Calculated properties

With r²SCAN, we obtain for Ni2MnSe4 (C2/m) an elastic constant (C44) of 35.2 GPa, an elastic constant (C55) of 28.6 GPa, an elastic constant (C66) of 23.9 GPa, an elastic constant (C15) of -5.7 GPa, an elastic constant (C25) of -1.2 GPa and an elastic constant (C35) of -6.0 GPa.
Calculations on Ge2SiAs3 (C2/m) with r2SCAN+rVV10 yield an elastic constant (C46) of 16.4 GPa.
With r²SCAN, we obtain for spinel CdRh2O4 an elastic constant (C11) of 226 GPa, an elastic constant (C12) of 170 GPa and an elastic constant (C44) of 59.1 GPa.
With r²SCAN, we obtain for Ca2HfSnO6 (P21/c) an elastic constant (C44) of 101 GPa, an elastic constant (C55) of 86.6 GPa, an elastic constant (C66) of 101 GPa, an elastic constant (C15) of 1.3 GPa, an elastic constant (C25) of 1.2 GPa and an elastic constant (C35) of -0.8 GPa.
With r²SCAN, we obtain for MnCo4 (I4/m) (remark: elastically unstable) an elastic constant (C16) of -67.7 GPa.
With r²SCAN, we obtain for DyTiSi (P4/nmm) an elastic constant (C11) of 150 GPa, an elastic constant (C12) of 86.9 GPa, an elastic constant (C13) of 49.2 GPa, an elastic constant (C33) of 183 GPa, an elastic constant (C44) of 62.3 GPa and an elastic constant (C66) of 97.0 GPa.
With r²SCAN, we obtain for Au3Zn2In2 (C2/m) (remark: elastically unstable) an elastic constant (C44) of 14.4 GPa, an elastic constant (C55) of 17.9 GPa, an elastic constant (C66) of 12.5 GPa, an elastic constant (C15) of -9.7 GPa, an elastic constant (C25) of -6.5 GPa and an elastic constant (C35) of -15.4 GPa.
With r²SCAN, we obtain for Hf3Ni2Cu3 (P-62m) an elastic constant (C11) of 216 GPa, an elastic constant (C12) of 96.3 GPa, an elastic constant (C13) of 123 GPa, an elastic constant (C33) of 207 GPa and an elastic constant (C44) of 56.3 GPa.
Calculations on Ni3Te2Se4 (C2/m) with r²SCAN yield an elastic constant (C46) of -7.1 GPa.
Calculations on FeIr3Ga2 (P4/mmm) with r²SCAN yield an elastic constant (C11) of 343 GPa, an elastic constant (C12) of 207 GPa, an elastic constant (C13) of 206 GPa, an elastic constant (C33) of 343 GPa, an elastic constant (C44) of 107 GPa and an elastic constant (C66) of 121 GPa.
Calculations on Hf2PdPtSn2 (Pm) with r²SCAN yield an elastic constant (C11) of 241 GPa, an elastic constant (C12) of 98.6 GPa, an elastic constant (C13) of 91.0 GPa, an elastic constant (C22) of 241 GPa, an elastic constant (C23) of 91.0 GPa and an elastic constant (C33) of 248 GPa.
Calculations on Zr4Zn3 (P6/mmm) with r²SCAN yield an elastic constant (C11) of 170 GPa, an elastic constant (C12) of 78.6 GPa, an elastic constant (C13) of 61.9 GPa, an elastic constant (C33) of 183 GPa and an elastic constant (C44) of 55.0 GPa.